Computed values

1. wurtzite AlN in P63mc, Os on Al's site, charge +2, spin 1/2, about Cs symmetry, nucleus: Al with 4 N at 1.85 to 1.98 Å, 2.99 Å from the atom with the most spin, mean of 2 alike: PBEsol on HSE06 geometries e²qQ/h of ²⁷Al 11.3 MHz, atomic spin population (Voronoi partitioning) 0.012 electrons